| formula | system | method | remark | s-like net spin within the atom's PAW radius [electrons] | p-projected spin density integrated over the atomic PAW sphere [electrons] | spin-up minus spin-down d occupation in the atom's PAW sphere [electrons] |
|---|---|---|---|---|---|---|
| underdense amorphous InGaZnO₄ of density 5.24 g/cm³ | In atom (neighbours O at 2.07, 2.08, 2.09, 2.24 and 2.25 Å; nearest metal Zn at 3.13 Å; 4.28 Å from the defect) at an O vacancy holding one H (charge 0; as H on metal; the missing O was bonded to 2 In and 2 Zn; nearest metals In at 2.0 Å, Zn at 2.2 Å, Zn at 2.2 Å, In at 2.2 Å and Ga at 2.7 Å) | HSE06 on r2SCAN geometries | a learned potential made the glass; it may ionize in a larger cell; this form is never the stable one in HSE06 | 0.005 | 0.004 | 0.001 |